First-principles data

According to GLLB-SC, trigonal Ga$_3$Al$_3$P$_2$As$_4$ in No. 156 (shear strain of +2.25% between the [1$\bar{1}$00] and [0001] directions) has a hole conductivity effective mass (directional harmonic mean) of 0.241 m0.

At the LDA level, Ge3SiO8 in R-3 shows a ΔE$_f$ of -2.07 eV per atom.

When VB2 (P6/mmm) is measured, the Debye temperature is 850 K (calorimetric, low-temperature specific heat). At the PET-MAD-S 1.6 (machine-learned potential) level, AlB2-type VB$_2$ in No. 191 shows an elastic stiffness c44 of 215.6 GPa, a Poisson's ratio ν$_H$ in the Hill approximation of 0.128, a speed of sound (longitudinal, polycrystalline) of 10.39 km s⁻¹, a v$_t$ (polycrystal) of 6.785 km s⁻¹ and an elastic Debye temperature θ$_D$ of 1120 K.

According to RPBE, trigonal GaAlP$_2$ in No. 156 (under 5 GPa pressure) has an average volume per atom of 20.1 Å³ per atom.